First-principles data

Calculations on Sc on Ga's site next to interstitial N in wurtzite GaN (P63mc) (net spin 1 μB at charge 0 and 0 μB at charge -1) with r²SCAN (remark: this method missed its lab check) yield a charge-state transition level (0/−1) referenced to the VBM of 1.85 eV and a charge-state transition level (0/−1) under the CBM of 0.52 eV.
Calculations on the Vac_Al–O_As complex in AlAs (lowest formation energy configuration for each q) with DD-r²SCAN (remark: the spin is unsure; not checked against measurements) yield a charge-state transition level (0/−1) referenced to the VBM of 0.81 eV, a dε(0/-1)/dP, referenced to the VBM of -11 meV/GPa and a pressure coefficient of EC − ε(0/-1) of -7 meV/GPa.
With HSE06, we obtain for an I_Se center in ordered GeSe₀.₂₅S₀.₇₅ (P1̄, No. 2) (alloy with an ordered atomic arrangement) (remark: this method missed its lab check) a charge-state transition level (+1/−1) referenced to the VBM of 1.44 eV and a charge-state transition level (+1/−1) under the CBM of 0.19 eV.
Calculations on a N_O center in HfSiO₄ (I4₁/amd, No. 141) with DD-RSH-CAM (remark: an unsure finite-size correction; the carriers may be the host's own; a charge may not be stable; this method missed its lab check) yield a charge-state transition level (+5/+4) referenced to the VBM of 1.31 eV and a charge-state transition level (+5/+4) under the CBM of 7.58 eV.
With r²SCAN, we obtain for the C_Si–C_Si complex in Si (total spin moment of 0 μB in the 0 charge state and 1 μB in the -1 charge state) (remark: the spin is unsure; may be a broken-symmetry spin state; the pair isn't bound at some charges; this method missed its lab check) a charge-state transition level (0/−1) referenced to the VBM of 0.33 eV and a charge-state transition level (0/−1) under the CBM of 0.44 eV.
With DD-r²SCAN, we obtain for a vanadium-for-Ga substitution in monoclinic Ga₂O₃ (at the Ga site with 6 O neighbors (average distance 2.00 Å), spin moment 1 μB in the +1 charge state and 2 μB in the 0 charge state) a charge-state transition level (+1/0) referenced to the VBM of 2.69 eV and a charge-state transition level (+1/0) under the CBM of 2.85 eV.
Calculations on a N_O center in rhombohedral BaTiO₃ with DD-RSH-CAM (remark: this method missed its lab check) yield a charge-state transition level (+4/+3) referenced to the VBM of 1.82 eV, a charge-state transition level (+4/+3) under the CBM of 3.37 eV, a charge-state transition level (+3/+2) referenced to the VBM of 2.29 eV, a charge-state transition level (+3/+2) under the CBM of 2.90 eV, a charge-state transition level (+2/−1) referenced to the VBM of 2.42 eV and a charge-state transition level (+2/−1) under the CBM of 2.78 eV.
With r²SCAN with HSE06 band edges, we obtain for a Sr_W center in WO₃ (P2₁/c, No. 14) (remark: the host's gap is unsure; the carriers probably lie mostly on the host's atoms) a charge-state transition level (−2/−4) referenced to the VBM of 1.96 eV and a charge-state transition level (−2/−4) under the CBM of 1.15 eV.
Calculations on interstitial Ir in amorphous Al₂SiO₅ (ground-state site in each structural model, averaged over models) with PBEsol on r²SCAN geometries (remark: not checked against measurements; a learned potential made the glass) yield a charge-state transition level (+3/+1) referenced to the VBM of 0.62 eV, a charge-state transition level (+1/0) referenced to the VBM of 2.06 eV and a charge-state transition level (0/−1) referenced to the VBM of 2.30 eV.
With DD-r²SCAN, we obtain for a vacancy of Zn next to a vacancy of Zn in zinc-blende ZnSe (F-43m) (in its lowest form at each charge) (remark: the pair may not be bound; not checked against measurements) a charge-state transition level (−2/−3) referenced to the VBM of 1.54 eV, a dε(-2/-3)/dP, referenced to the VBM of -33 meV/GPa and a pressure coefficient of EC − ε(-2/-3) of 103 meV/GPa.
Calculations on Pd on Nb's site in ferroelectric LiNbO3 (R3c) with r²SCAN with HSE06 band edges (remark: less sure for a partly filled d or f shell; a charge may not be stable; the carriers may be the host's own; the host's gap is unsure) yield a charge-state transition level (−4/−5) referenced to the VBM of 4.74 eV and a charge-state transition level (−4/−5) under the CBM of 0.29 eV.
With HSE06, we obtain for a Zr_Mg center in ordered Mg₀.₇₅Cd₀.₂₅Te (P4̄3m, No. 215) (alloy with an ordered atomic arrangement) (remark: spin-orbit coupling matters here, and is left out; less sure for a partly filled d or f shell; the host's gap may be too narrow) a charge-state transition level (+2/+1) referenced to the VBM of 1.05 eV, a charge-state transition level (+2/+1) under the CBM of 1.70 eV, a charge-state transition level (+1/0) referenced to the VBM of 1.94 eV and a charge-state transition level (+1/0) under the CBM of 0.81 eV.
With r²SCAN+rVV10 on r²SCAN geometries, we obtain for an extra lanthanum atom in amorphous SiOₓ where x = 1.75 (ground-state site in each structural model, averaged over models) (remark: not checked against measurements; the glass is a bond-switching model) a charge-state transition level (+3/+1) referenced to the VBM of 1.01 eV and a charge-state transition level (+1/0) referenced to the VBM of 3.60 eV.
With DD-RSH-CAM, we obtain for a Ta_Al center in rhombohedral perovskite LaAlO₃ (remark: spin-orbit coupling matters here, and is left out; less sure for a partly filled d or f shell; r2SCAN misplaces the host's 4f levels; the host's gap may be too wide) a charge-state transition level (+2/+1) referenced to the VBM of 5.35 eV, a charge-state transition level (+2/+1) under the CBM of 1.06 eV, a charge-state transition level (+1/0) referenced to the VBM of 5.83 eV and a charge-state transition level (+1/0) under the CBM of 0.58 eV.
Calculations on a La_Zr center in ordered Hf₀.₅Zr₀.₅O₂ (Pc, No. 7) (total spin moment of 2 μB in the +1 charge state and 1 μB in the 0 charge state) with HISS (remark: the same atoms are lower as another defect; the host itself traps this carrier about as well; this method missed its lab check) yield a charge-state transition level (+1/0) referenced to the VBM of 0.99 eV and a charge-state transition level (+1/0) under the CBM of 5.50 eV.
Calculations on a Coᵢ center in B-Ta₂O₅ with G0W0@r²SCAN + r²SCAN relaxation energies (remark: a lower state may be missing; less sure for a partly filled d or f shell; the host's gap is unsure; not converged with the cell's size; not checked against measurements) yield a charge-state transition level (+4/+3) referenced to the VBM of 0.79 eV.
With r²SCAN with HSE06 band edges, we obtain for Ce on Li's site in ferroelectric LiTaO3 (R3c) (remark: a charge may not be stable; less sure for a partly filled d or f shell; the host's gap is unsure; not checked against measurements) a charge-state transition level (+2/+1) referenced to the VBM of 5.04 eV and a charge-state transition level (+2/+1) under the CBM of 0.39 eV.
With HSE06, we obtain for P on S's site in stibnite Sb2S3 (Pnma) (on the 4c site with 3 Sb neighbours at a mean 2.72 Å) (remark: an unsure finite-size correction; not checked against measurements) a charge-state transition level (+5/−1) referenced to the VBM of 0.70 eV and a charge-state transition level (+5/−1) under the CBM of 1.14 eV.
With HSE06, we obtain for an Al_Ti center in tetragonal SrTiO₃ (total spin moment of 2 μB in the +1 charge state and 1 μB in the 0 charge state) (remark: one charge is never the lowest (negative U); depends on the cell's size; the host itself traps this carrier about as well; may include a distortion of the host itself) a charge-state transition level (+1/0) referenced to the VBM of 0.35 eV and a charge-state transition level (+1/0) under the CBM of 3.01 eV.
With HSE06, we obtain for the Hᵢ–Zn_In complex in bixbyite In₂O₃ (lowest formation energy configuration for each q) (remark: not checked against measurements) a charge-state transition level (+1/0) referenced to the VBM of 0.41 eV, a dε(+1/0)/dP, referenced to the VBM of -13 meV/GPa and a pressure coefficient of EC − ε(+1/0) of 50 meV/GPa.
Calculations on the Naᵢ–Hf_Si complex in alpha-quartz SiO₂ (total spin moment of 1 μB in the 0 charge state and 0 μB in the -1 charge state) with r²SCAN (remark: one charge is never the lowest (negative U); this method missed its lab check) yield a charge-state transition level (0/−1) referenced to the VBM of 5.01 eV and a charge-state transition level (0/−1) under the CBM of 1.60 eV.
Calculations on a Ca_B center in c-BN with HSE06 (remark: the host's gap may be too narrow; not converged with the cell's size; not checked against measurements) yield a charge-state transition level (0/−1) referenced to the VBM of 1.43 eV and a charge-state transition level (0/−1) under the CBM of 4.36 eV.
With DD-RSH-CAM, we obtain for a Mo_Al center in luzonite Ga₀.₇₅Al₀.₂₅As (alloy with an ordered atomic arrangement) (remark: less sure for a partly filled d or f shell) a charge-state transition level (+1/0) referenced to the VBM of 0.89 eV, a charge-state transition level (+1/0) under the CBM of 1.00 eV, a charge-state transition level (0/−1) referenced to the VBM of 1.40 eV and a charge-state transition level (0/−1) under the CBM of 0.49 eV.
With dielectric-dependent range-separated hybrid r²SCAN, we obtain for Ta on W's site in free-standing monolayer WS2 (2H) under 2% biaxial tension (remark: a charge is only barely stable; such values missed their lab check) a charge-state transition level (+1/0) referenced to the VBM of 0.06 eV, a charge-state transition level (+1/0) under the CBM of 2.36 eV and a position of the +1/0 defect transition level relative to E_vac of -6.26 eV.